Simulation summary

Formula & Space group & Case & Theory & Remark & E(A-step island) − E(B-step island) [meV] & Island energy difference ΔE (A-type minus B-type steps) normalized by the perimeter in atomic spacings [meV] \\
\hline
Ti & P6$_3$/mmc & 10-atom triangular titanium adislands on the (0001) face, unreconstructed, one layer high on the crystal's own sites, 6×6 cell, one bounded by A steps (square microfacets) and one by B steps (triangular microfacets) & r2SCAN+rVV10 on rescaled PBEsol geometries & not checked against measurements; run without spin, though a magnetic state may lie lower; includes the corners and the periodic images & 312 & 23.3 \\